Computed values

r2SCAN gives the neutral Sn vacancy (V_Sn) (site 2 of 2) in LiSbSn2O6 in R3, No. 146 (30-atom cell, from the pure elements) (remark: doubtful: it includes the strain energy of another functional's geometry) a defect formation energy of 2.49 eV. r2SCAN gives MoWGe2Si2 (110) in P4mm, No. 99 (7.0 Å film) (remark: doubtful: it includes the strain energy of another functional's geometry) a surface energy of 2.08 J/m². When bulk Cu0.75Ni0.25 (alloy, Fm-3m) is measured, the band gap is 0 eV (metallic, no gap). PBEsol gives Cu3Ni (010) in C2/m, No. 12 (3.8 Å film) a calculated band gap of 0.00 eV. Measurements on TaKO3 (Pm-3m) find a band gap of 3.5 eV (perovskite). HSE06@PBE predicts that cubic TaKO3 has a calculated widest gap near the Fermi level of 3.946 eV and a calculated gap between filled and empty levels of 3.946 eV. PBEsol gives Cu3Pt (010) in C2/m, No. 12 (6.8 Å film) a work function of 4.66 eV. optB88-vdW predicts that BiSbSTe2 in R3m has a hole mass (harmonic mean over directions) of 0.149 m_e. PBE gives CoMn (11-20) in P-6m2, No. 187 (7.3 Å film) (remark: doubtful: it includes the strain energy of another functional's geometry) a surface energy of 2.62 J/m². HSE03 predicts that a freestanding sheet of GaIn2Al3Se6 (remark: doubtful) has an electron affinity of 3.57 eV. vdW-DF-cx predicts that C40 TaGe2 (0001) (11.4 Å film) has a work function of 4.50 eV. rev-vdW-DF2 gives a neutral Se-on-Mo antisite (next to 3 Se and 3 Te) in Mo2SeTe3 in P3m1 (24-atom cell, from the pure elements) a defect formation energy of 4.00 eV. r2SCAN predicts that a Ta dopant on a W site (Ta_W) (site 2 of 4) in W4S5SeTe2 in Cm, No. 8 (12.5% Ta) has a calculated widest gap near the Fermi level of 0.510 eV and a calculated gap between filled and empty levels of 0.000 eV. Experimentally, CrCaO4 (I41/amd) has a formation enthalpy of -1379.1 kJ/mol (single crystal, 298 K). PBE gives CrCaO4 in I41/amd, No. 141 an energy of formation of -2.41 eV per atom. PBEsol predicts that Au3W in Fm-3m, No. 225 (remark: doubtful) has a density of states within about 0.4 eV of the Fermi level of 0.854 states/eV per atom. PBEsol predicts that Br substituting for S (site 1 of 2) in Hg2SSe in P3m1 (1 in 8) has a substitution energy of -0.24 eV. PBE predicts that BiFeI (100) in Pmn21, No. 31 (9.3 Å film) has a calculated band gap of 0.00 eV. As measured, Al (Fm-3m) has a mean surface energy of 1.14 J/m² (in ultra high vacuum or helium). PBEsol gives dhcp Al (0001) in P63/mmc, No. 194 (16.5 Å film) a surface energy of 0.96 J/m². PBEsol predicts that Mg3H2Cl4 (100) in I4/mmm, No. 139 (10.9 Å film) has an ionization potential of 7.38 eV. PBE predicts that neutral Li in an interstitial position (Li_i) in Ti5SiN8 in I-4, No. 82 (28-atom cell) (remark: doubtful) has a net spin moment of the cell of 0.313 μB and a largest spin moment on one atom of 0.036 μB. SCAN gives the neutral N vacancy (V_N) (site 4 of 4) in GeSi2N4 in P21/m, No. 11 (28-atom cell, from the pure elements) (remark: doubtful: it includes the strain energy of another functional's geometry) a defect formation energy of 3.78 eV. PBEsol gives a Cd dopant on an Al site (Cd_Al) in a sheet of Al2MgH8 (1 in 8) a lattice constant a of 5.262 Å, a height between the outermost atoms of 6.830 Å, a mean distance from the doped site to its 4 nearest neighbours of 1.787 Å and a change in area per atom of 2.246 %. PBE gives the (001) surface of rock-salt TiN in Fm-3m (10.5 Å film) (remark: doubtful: it includes the strain energy of another functional's geometry) a surface energy of 1.15 J/m². PBE predicts that InTaS2 (11-20) in P-6m2, No. 187 (6.6 Å film) has a calculated band gap of 0.00 eV. PBEsol predicts that B1 ScN (001) (6.8 Å film) has an electron affinity of 3.48 eV. optB88-vdW predicts that a Sb dopant on a S site (Sb_S) (site 4 of 4) in MoW2NbS8 in P-6m2, No. 187 (3.12% Sb) has a density of states within about 0.4 eV of the Fermi level of 0.181 states/eV per atom.